Computed values

[DD-PBE0 + transition-state theory with r²SCAN prefactors] interstitial H in a-InGaZnO₄ at a reduced density of 5.24 g/cm³, 168-atom model no. 4 (remark: a learned potential made the glass; the activation energy is too high, to judge by measurements; the highest saddle's energy is only estimated): log D (base 10, D in cm²/s) at 100 °C with EF pinned at the CBM and trapping in the -1 charge state = -24.7, log D (base 10, D in cm²/s) at 200 °C with EF pinned at the CBM and trapping in the -1 charge state = -20.1, log D (base 10, D in cm²/s) at 300 °C with EF pinned at the CBM and trapping in the -1 charge state = -17.0, log D (base 10, D in cm²/s) at 400 °C with EF pinned at the CBM and trapping in the -1 charge state = -14.8
[r²SCAN + transition-state theory] hydrogen interstitial (H_i) in amorphous Ga-Zn oxide with Ga:Zn = 1:5, 150-atom model no. 3 (remark: a learned potential made the glass; the activation energy is too high, to judge by measurements): log10 of the defect diffusivity in cm²/s, charge +1, 100 °C = -13.4, log10 of the defect diffusivity in cm²/s, charge +1, 200 °C = -10.9, log10 of the defect diffusivity in cm²/s, charge +1, 300 °C = -9.4, log10 of the defect diffusivity in cm²/s, charge +1, 400 °C = -8.4